First-principles data

crystal & space group & system & functional & remark & wave number within the harmonic approximation [cm⁻¹] & harmonic LVM frequency ω with ³⁰Si instead of ²⁸Si as the defect Si atom [cm⁻¹] & harmonic frequency ω with an O atom 1.70 Å away from the defect's Si labeled as ¹⁸O instead of ¹⁶O [cm⁻¹] \\
\hline
cubic Y2O3 & Ia-3 & Hf on Y's site next to Si on Y's site, charge 0, C1 symmetry, local vibrational mode: the 2nd highest of 3, mainly a stretch of O-Si & DFT-r2SCAN & its lab check passed, but had no case like this & 754 & 746 & 733 \\